Simulation summary

DFT-PBE predicts that BiRuY in F4̄3m, no. 216 has an elastic constant C44 of 27.97 GPa, a Poisson's ratio (Hill average) of 0.334, a longitudinal speed of sound in a polycrystal of 3.876 km/s, a transverse speed of sound in a polycrystal of 1.937 km/s and an elastic Debye temperature of 222.4 K.
PET-OMAD-S (machine-learned potential) gives Cu₂YBaO₅ in P4/mmm, no. 123 a volume of 12.1 Å³ per atom.